Computed values

ScZnCoGa (space group F-43m) by DFT-PBEsol => lowest optical-branch frequency at the BZ center (negative for an imaginary mode) 104.2 cm⁻¹, λep 0.639, 300 K electron mean free path 2.526 nm
Tl3InF4 (space group I4mm, no. 107) by rVV10 => heat of formation -1.82 eV/atom
1T-SiTe2 (space group P-3m1, no. 164) by DFT (LDA) (remark: doubtful) => DOS near EF (about ±0.2 eV) 0.461 states/eV per atom, average Fermi velocity 5.917 10⁵ m/s
Ca2Au2AsBi (space group P3m1, no. 156) by hybrid DFT (HSE06) => C33 36.09 GPa, C44 26.72 GPa, Poisson's ratio from the Hill-averaged bulk and shear moduli 0.279, longitudinal wave velocity of the polycrystalline aggregate 3.039 km/s, polycrystalline shear wave velocity 1.682 km/s, Debye temperature derived from elastic moduli 192.3 K
Mg2Al3GaO8 (space group Cm, no. 8) by DFT-PBEsol => cell volume per atom 8.8 A^3/atom
Sc3S2 (space group R-3m), +6.75% shear strain between [11-20] and [0001] by hybrid DFT (HSE06) (remark: without LO-TO splitting) => highest phonon wavenumber at q = 0 (without LO–TO splitting) 370 cm⁻¹
LiAgGeO3 (space group P212121, no. 19) by DFT (r2SCAN) => hole effective mass (harmonic mean over directions) 2.786 m_0, max. Γ phonon freq. (computed cell) 817.9 cm⁻¹
CdB2GeO6 (space group R-3) by DFT (r2SCAN) (remark: without LO-TO splitting) => highest phonon wavenumber at q = 0 (without LO–TO splitting) 1246 cm⁻¹
MoOBr2I2 (space group C2/m, no. 12), -0.75% isotropic strain within the (001) plane by PBEsol+DMFT => largest long-lived d-shell local moment in the paramagnetic state 0.208 μ_B, largest unscreened (instantaneous) d-shell local moment 1.725 μ_B, quasiparticle mass enhancement factor m*/mb 1.104
W2Cr3Si (space group Amm2, no. 38) by DFT (r2SCAN) => lowest optical-branch frequency at the BZ center (negative for an imaginary mode) 157.5 cm⁻¹
FePt2Ni (space group P4/mmm) by PET-OMat-S (machine-learned potential) => cell volume per atom 13.7 A^3/atom
CaHSCl (space group P63mc, no. 186), in the unit cell of SrHSCl by DFT (LDA) => computed band gap 3.67 eV